Calculated properties

DFT-LDA gives a bilayer of HfSSe (S-Hf-Se from the bottom) on SnS2 in AbC BaC stacking (sites lettered from the bottom, anions in capitals, strained to a common lattice) (remark: not checked against measurements) a VB edge position relative to E_vac on the upper side of -5.842 eV and a conduction band edge with respect to the vacuum level above the slab of -5.452 eV.